Q: What does DFT-r2SCAN give for YCoIn5 (P4/mmm)?
A: The electric field gradient (EFG) V<sub>zz</sub> at yttrium nuclei is 0.20 ×10²¹ V/m² and the Y quadrupolar asymmetry parameter η<sub>Q</sub> is 0.00.

Q: What does DFT-r2SCAN give for CaScAu2Ga2 (P-3m1)?
A: The electric field gradient (EFG) V<sub>zz</sub> at calcium nuclei is -1.40 ×10²¹ V/m², the Ca quadrupolar asymmetry parameter η<sub>Q</sub> is 0.00, the Ca NQCC (absolute value) is 1.38 MHz, the highest zero-field quadrupole resonance frequency of the Ca nuclei is 0.296 MHz, the electric field gradient (EFG) V<sub>zz</sub> at scandium nuclei is 1.08 ×10²¹ V/m² and the Sc quadrupolar asymmetry parameter η<sub>Q</sub> is 0.00.

Q: What does DFT-r2SCAN give for MgZr<sub>4</sub>C<sub>2</sub>Bi (#187)?
A: The electric field gradient (EFG) V<sub>zz</sub> at magnesium nuclei is -2.45 ×10²¹ V/m², the Mg quadrupolar asymmetry parameter η<sub>Q</sub> is 0.00, the Mg NQCC (absolute value) is 11.8 MHz, the highest zero-field quadrupole resonance frequency of the Mg nuclei is 3.53 MHz, the electric field gradient (EFG) V<sub>zz</sub> at carbon nuclei is 0.14 ×10²¹ V/m² and the C quadrupolar asymmetry parameter η<sub>Q</sub> is 0.00.

Task: estimate the DFT-r2SCAN result for Ga<sub>3</sub>Cu<sub>4</sub>MgLa<sub>2</sub> (#115).
Answer: electric field gradient (EFG) V<sub>zz</sub> at lanthanum nuclei 7.28 ×10²¹ V/m², La quadrupolar asymmetry parameter η<sub>Q</sub> 0.30, La NQCC (absolute value) 36.2 MHz, highest zero-field quadrupole resonance frequency of the La nuclei 7.69 MHz, electric field gradient (EFG) V<sub>zz</sub> at magnesium nuclei 1.01 ×10²¹ V/m² and Mg quadrupolar asymmetry parameter η<sub>Q</sub> 0.00

Q: What does DFT-r2SCAN give for CdLaK<sub>2</sub>F<sub>8</sub> (#47)?
A: The electric field gradient (EFG) V<sub>zz</sub> at potassium nuclei is 2.59 ×10²¹ V/m², the K quadrupolar asymmetry parameter η<sub>Q</sub> is 0.69, the K NQCC (absolute value) is 3.78 MHz, the highest zero-field quadrupole resonance frequency of the K nuclei is 2.03 MHz, the electric field gradient (EFG) V<sub>zz</sub> at lanthanum nuclei is 7.42 ×10²¹ V/m² and the La quadrupolar asymmetry parameter η<sub>Q</sub> is 0.98.

Task: estimate the DFT-r2SCAN result for InNiDy (#189).
Answer: electric field gradient (EFG) V<sub>zz</sub> at indium nuclei -3.85 ×10²¹ V/m², In quadrupolar asymmetry parameter η<sub>Q</sub> 0.40, In NQCC (absolute value) 71.8 MHz and highest zero-field quadrupole resonance frequency of the In nuclei 11.8 MHz

Task: estimate the DFT-r2SCAN result for BaZnGeO<sub>4</sub> (barium zinc germanate) (#173).
Answer: electric field gradient (EFG) V<sub>zz</sub> at zinc nuclei 3.01 ×10²¹ V/m², Zn quadrupolar asymmetry parameter η<sub>Q</sub> 0.40, Zn NQCC (absolute value) 8.88 MHz, highest zero-field quadrupole resonance frequency of the Zn nuclei 2.59 MHz, electric field gradient (EFG) V<sub>zz</sub> at germanium nuclei -1.87 ×10²¹ V/m² and Ge quadrupolar asymmetry parameter η<sub>Q</sub> 0.43

Task: estimate the DFT-r2SCAN result for Zr<sub>2</sub>NpLi<sub>2</sub>S<sub>6</sub> (#12).
Answer: electric field gradient (EFG) V<sub>zz</sub> at lithium nuclei 0.03 ×10²¹ V/m², electric field gradient (EFG) V<sub>zz</sub> at zirconium nuclei -1.32 ×10²¹ V/m², Zr quadrupolar asymmetry parameter η<sub>Q</sub> 0.99, Zr NQCC (absolute value) 5.61 MHz and highest zero-field quadrupole resonance frequency of the Zr nuclei 1.49 MHz